We ran r²SCAN on NaAlGe (P4/nmm) and found that its enthalpy of formation is -0.26 eV per atom.

When AlP<sub>2</sub>O<sub>6</sub>F (C2/c) is calculated with r²SCAN, the energy above the convex hull is 89 meV per atom, the E<sub>coh</sub> per atom is 5.47 eV per atom and the crystallographic density D<sub>x</sub> is 2.74 g/cm3.

We ran r²SCAN on PdGaRhO<sub>6</sub> (P4<sub>2</sub>nm) and found that its magnetization M is 0.00 Bohr magnetons per atom.

When phenakite-type lithium zinc orthophosphate is calculated with r²SCAN, the computed band gap E<sub>g</sub> is 4.92 eV.

When SnGe<sub>2</sub>Te<sub>2</sub>Se (Cmc2<sub>1</sub>) is calculated with r2SCAN+rVV10, the CBM effective mass is 0.50 m0.

We ran r²SCAN on Ag<sub>3</sub>In (I4/mmm) and found that its imaginary part of the dielectric constant due to interband transitions at 3 eV is 5.6 and its imaginary part of the dielectric constant due to interband transitions at 5 eV is 3.3.

When rhombohedral barium cerium oxide (R-3c) is calculated with r2SCAN + spin-orbit coupling, the spin-orbit split-off energy is 0.49 eV, the valence-band spin splitting is 0.00 meV, the VB spin-splitting coefficient α is 0.00 eV Å, the spin-splitting energy ΔE (CB) is 0.00 meV and the CB spin-splitting coefficient α is 0.00 eV Å.

We ran r²SCAN on Ca<sub>3</sub>MgIn<sub>2</sub> (Cmmm) and found that its imaginary part of the dielectric constant due to interband transitions at 0.5 eV is 32, its imaginary part of the dielectric constant due to interband transitions at 0.75 eV is 8.6, its imaginary part of the dielectric constant due to interband transitions at 1 eV is 10, its imaginary part of the dielectric constant due to interband transitions at 1.25 eV is 11, its imaginary part of the dielectric constant due to interband transitions at 1.5 eV is 12 and its imaginary part of the dielectric constant due to interband transitions at 2 eV is 15.

When Mg<sub>3</sub>TiPd<sub>4</sub> (P4/mmm) is calculated with r²SCAN, the imaginary part of the dielectric constant due to interband transitions at 0.5 eV is 104, the imaginary part of the dielectric constant due to interband transitions at 0.75 eV is 52, the imaginary part of the dielectric constant due to interband transitions at 1 eV is 34, the imaginary part of the dielectric constant due to interband transitions at 1.25 eV is 23, the imaginary part of the dielectric constant due to interband transitions at 1.5 eV is 18 and the imaginary part of the dielectric constant due to interband transitions at 2 eV is 12.

We ran r2SCAN+rVV10 on Hf<sub>2</sub>AsSe<sub>6</sub> (C2/m) and found that its N(E<sub>F</sub>) with SOC is 0.36 per eV per atom.

We ran r²SCAN on Ba<sub>2</sub>CrPaS<sub>6</sub> (P2<sub>1</sub>/c) and found that its electron effective mass along b is 5.1 m0, its m<sub>e</sub>* (9° from a*) is 15 m0 and its electron effective mass at 9° from the c axis is 17 m0.

We ran r²SCAN on La<sub>7</sub>Rh<sub>3</sub> (P6<sub>3</sub>mc) and found that its electric field gradient (EFG) V<sub>zz</sub> at rhodium nuclei is -10.8 ×10²¹ V/m² and its Rh-site field-gradient asymmetry parameter is 0.77.

When NaAg<sub>2</sub>Cd<sub>4</sub> (I4/mmm) is calculated with r²SCAN, the average volume per atom is 21.2 Å^3/atom.

We ran r2SCAN+rVV10 on TlIn<sub>2</sub>GaCl<sub>6</sub> (R3) and found that its energy above the convex hull is 104 meV per atom, its E<sub>coh</sub> per atom is 3.00 eV per atom, its crystallographic density D<sub>x</sub> is 4.08 g/cm3 and its energy of formation including the spin-orbit interaction is -1.125 eV per atom.

When ThTeS (Pnma) is calculated with r2SCAN+rVV10, the computed band gap E<sub>g</sub> is 0.43 eV.

When TiNb<sub>2</sub>Mo<sub>6</sub> (P-1) is calculated with r²SCAN, the lightness in the CIE L*a*b* color space is 82, the a* value is 1, the CIELAB yellow-blue coordinate b* is 1 and the CIELAB chroma C* is 1.

When Pd<sub>12</sub>CuIn<sub>3</sub> (P4/mmm) is calculated with r²SCAN, the average volume per atom is 15.5 Å^3/atom.

We ran r²SCAN on LaMg<sub>2</sub>Pd<sub>2</sub>Ga<sub>2</sub> (R-3m) and found that its unscreened Drude ħω_p is 4.83 eV, its minimum unscreened plasma energy over polarizations is 3.53 eV, its lowest volume plasmon energy E<sub>p</sub> is 13.01 eV, its plasmonic quality factor −ε<sub>1</sub>/ε<sub>2</sub> at 633 nm is 0.64, its opaque-surface solar absorptance α<sub>sol</sub> is 35 % and its daylight transmission at 10 nm thickness is 44 %.

We ran r2SCAN+U on CoPt2O6 (P-31m) and found that its free-carrier plasma frequency is 0.89 eV, its v<sub>F</sub>,rms is 1.46 ×10⁵ m/s, its bulk resistivity × electron mean free path is 98.3 ×10⁻¹⁶ Ω m², its ω<sub>p</sub>,min is 0.64 eV, its ω<sub>p</sub>,max is 1.00 eV and its product of resistivity and electron mean free path along the most favourable axis is 82.6 ×10⁻¹⁶ Ω m².

We ran r²SCAN on Mn2FeRuN4 (P1) and found that its N 2p electron count per atom (filled states) is 4.2 and its occupied N 2p band center relative to the Fermi level is -5.45 eV.

We ran r2SCAN+rVV10 on Fr<sub>4</sub>HfTe<sub>4</sub> (I-42m) and found that its CBM effective mass is 1.00 m0.

We ran r²SCAN on EuY<sub>2</sub>TaO<sub>7</sub> (Cmcm) and found that its average QTAIM charge of Eu is 2.09 e, its average QTAIM charge of Y is 2.25 e, its average QTAIM charge of Ta is 3.04 e and its average QTAIM charge of O is -1.38 e.

When ordered Mg<sub>0.75</sub>Cd<sub>0.125</sub>Zn<sub>0.125</sub>O (P4/mmm) is calculated with r²SCAN, the CBM effective mass is 0.35 m0.

We ran r²SCAN on SrCa<sub>2</sub>Fe<sub>6</sub>As<sub>6</sub> (C2/m) and found that its average volume of strontium atoms by Bader partitioning is 18.6 Å3, its average volume of calcium atoms by Bader partitioning is 14.8 Å3, its average volume of iron atoms by Bader partitioning is 13.0 Å3 and its average volume of arsenic atoms by Bader partitioning is 26.6 Å3.

When Li<sub>3</sub>SrVN<sub>3</sub> (R-3) is calculated with r²SCAN, the absolute value of the nuclear quadrupole coupling constant of strontium is 39.7 MHz, the highest NQR transition frequency for Sr is 6.61 MHz, the electric field gradient (EFG) V<sub>zz</sub> at vanadium nuclei is 9.13 ×10²¹ V/m², the V-site field-gradient asymmetry parameter is 0.00, the absolute value of the nuclear quadrupole coupling constant of vanadium is 11.5 MHz and the highest NQR transition frequency for V is 2.46 MHz.

We ran r²SCAN on Sc4PdZnAl2 (R-3m) and found that its 450 nm reflectance is 44 %, its 550 nm reflectance is 48 %, its 633 nm reflectance is 50 % and its 650 nm reflectance is 51 %.

We ran r²SCAN on Nb<sub>2</sub>PtAu<sub>2</sub> (Immm) and found that its free-carrier plasma frequency is 4.28 eV, its v<sub>F</sub>,rms is 4.07 ×10⁵ m/s, its bulk resistivity × electron mean free path is 12.9 ×10⁻¹⁶ Ω m², its ω<sub>p</sub>,min is 2.78 eV, its ω<sub>p</sub>,max is 5.73 eV and its product of resistivity and electron mean free path along the most favourable axis is 7.45 ×10⁻¹⁶ Ω m².

When CsGdMgTe<sub>3</sub> (Cmcm) is calculated with r2SCAN+rVV10, the hole effective mass along the a axis is 0.27 m0, the c-axis hole effective mass is 1.9 m0 and the m<sub>h</sub>* (∥ b) is 2.7 m0.

We ran HSE on K3PbIrO6 (R-3c) and found that its largest magnitude of the magnetisation integrated over one Ir-centred atomic sphere is 0.93 μ_B and its largest magnitude of the magnetisation integrated over one O-centred atomic sphere is 0.11 μ_B.

We ran r²SCAN on La<sub>2</sub>TeO<sub>5</sub> (P2<sub>1</sub>/c) and found that its shear modulus is 43.1 GPa, its Young modulus is 113 GPa, its Poisson coefficient is 0.31, its crystallographic density D<sub>x</sub> is 6.29 g/cm3, its bulk modulus B is 97.0 GPa and its Ranganathan–Ostoja-Starzewski anisotropy index is 0.18.

We ran HSE on Ba<sub>3</sub>Mn<sub>2</sub>Ge<sub>4</sub>O<sub>14</sub> (C2) and found that its largest magnitude of the magnetisation integrated over one Mn-centred atomic sphere is 3.34 μ_B.

When Li2MnSiS4 (I-4) is calculated with r²SCAN, the CBM effective mass is 4.10 m0.